Calculated properties

| Formula | Space group | Case | Method | Remark | Result |
|---|---|---|---|---|---|
| (100) CuIn₅ surface | I4/mcm | slab thickness = 10.4 Å | GAM | doubtful: it includes the strain energy of another functional's geometry | surface energy σ 0.41 J m⁻² |
| Ca₄Pt₃ | R3̄m | neutral vacant Pt site (site 2 of 2), supercell size: 28 atoms, chemical potential limit: Pt-rich | r2SCAN+SOC | doubtful: it includes the strain energy of another functional's geometry | E_form 2.04 eV |
| Sr2Au2Al | Fdd2 | - | DFT (LDA) | doubtful: it includes the strain energy of another functional's geometry | ΔE_f -0.68 eV atom⁻¹ |
| (112̄0) Br₃CsNi surface | P6₃/mmc | slab thickness = 7.4 Å | HISS | - | calculated bandgap energy 4.32 eV |
| C₈S₈V₁₅Zr | P3m1 | - | hybrid DFT (HSE06) | - | density of states within about 0.4 eV of the Fermi energy 0.441 states/eV per atom |
| TeSe5 | C2 | (100) surface, 10.5 Å film | DFT (LDA) | - | calculated bandgap energy 0.71 eV |
| (100) AgIn₈ surface | I4/mmm | slab thickness = 14.7 Å | hybrid DFT (HSE06) | doubtful | density of states within about 0.2 eV of the Fermi energy 0.367 states/eV per atom |
| Mg₂SSe₄Zn₃ | R3m | - | DFT (LDA) | doubtful: it includes the strain energy of another functional's geometry | ΔE_f -0.88 eV atom⁻¹ |
| (001) AuPt₂Zn₆ surface | C2/m | slab thickness = 15.7 Å | MACE-MPA-0 (machine-learned potential) | - | surface energy σ 0.96 J m⁻² |
| SrCa2N2 | P-3m1 | (11-20) surface, 9.8 Å film | DFT (r2SCAN) | - | CBM depth below vacuum 1.93 eV |
| (112̄0) C₂HfNTi₂ surface | P3m1 | slab thickness = 4.7 Å | hybrid DFT (HSE06) | - | calculated bandgap energy 0.00 eV |
| Hf2ZnIn | - | (110) film, about 8 Å thick, with Mg for the outermost In | DFT (r2SCAN) | - | density of states within about 0.2 eV of the Fermi energy 0.856 states/eV per atom |
| AlGa₄InSb₆ | Pm | neutral Al-on-Sb antisite defect (site 5 of 6), 24-atom supercell, referenced to the pure elements | DFT (LDA) | doubtful: it includes the strain energy of another functional's geometry | E_form 1.39 eV |
| (001) Al₂GeMn surface | Cmcm | slab thickness = 3.9 Å | DFT-PBEsol | - | density of states within about 0.2 eV of the Fermi energy 0.513 states/eV per atom; spin polarization near E_F -45.04 %; max. atomic spin moment m_s 0.462 μ_B |
| HfNbZr₃ | P1̄ | - | SevenNet-l3i5 (machine-learned potential) | - | bulk modulus B 92 GPa |
| AgFrS | Cmcm | - | DFT-PBEsol | - | ΔE_f -0.63 eV atom⁻¹ |